rhombohedral NbS2H (space group R3m), nanosheet, 3 layers | rev-vdW-DF2 (remark: doubtful) | ionization potential 6.3 eV
monoclinic Pb2HgS3(1 0 0) (space group C2/m), 18.0 Å film | LDA | ionization potential 4.7 eV
MgCd4O5 (space group I4/m), (001) surface, 9.2 Å film | r2SCAN+D3(BJ) | ionization potential 5.0 eV
Cd2HgZn2S5 (space group Cm), (010) surface, 7.9 Å film | r2SCAN+D3(BJ)-ATM | ionization potential 6.2 eV
SnSeS, nanosheet | LDA | ionization potential 6.3 eV
monoclinic Cu2HgSiSeTe3(0 1 0) (space group Cm), 8.5 Å film | HSE06 (remark: doubtful: the cells may differ in a second way, such as a distortion that only some of them made, so their differences needn't come from the stated change) | ionization potential 5.8 eV
PbSnS2 (space group C2/m), (010) surface, 10.3 Å film | HISS | ionization potential 4.3 eV
monoclinic SnGeO4(0 0 1) (space group C2/m), 22.3 Å film | LDA | ionization potential 8.4 eV
trigonal MgBe2P2(11-20) (space group P-3m1), 7.3 Å film | BLYP | ionization potential 4.7 eV
tetragonal Cs2SnCl2I2(1 0 0) (space group I4/mmm), 8.3 Å film | PBEsol+D3 | ionization potential 4.7 eV
hexagonal LuScO3(11-20) (space group P6_3/mmc), 3.5 Å film | PBEsol | ionization potential 5.6 eV
monoclinic Mg2Cd3Se2Te3(0 1 0) (space group Cm), 8.9 Å film | BEEF-vdW | ionization potential 5.8 eV
tetragonal Hf2NiSi2(1 0 0) (space group P4/mbm), 6.1 Å film | r2SCAN | ionization potential 4.0 eV
MoSn2O6 (space group P42/mnm), (001) surface, 19.4 Å film | HSE06 | ionization potential 4.6 eV
monoclinic Ga2S2Te(0 1 0) (space group Cc), 6.9 Å film | PBEsol | ionization potential 5.5 eV
AgCl (space group R3m), (11-20) surface, 4.2 Å film | WC | ionization potential 6.0 eV [experiment: AgCl (Fm-3m): ionisation energy 7.55 eV (UPS)]